DFT results

Crystal; Symmetry; System; Method; Result
V2Sn3Se10; P-3m1; at 8 GPa; rVV10; "density of states within about 0.4 eV of the Fermi energy 0.435 states/eV per atom; spin polarization P close to the Fermi level 62.96 %; maximum atom-resolved spin moment 1.361 Bohr magnetons"
Li2AgF3; P-3m1; at 4.5 GPa; DFT-HSE06; "theoretical minimum vertical band gap 4.396 eV; harmonic average of the effective mass of holes over crystal directions 2.542 m0; optical transition energy (median) 13.72 eV"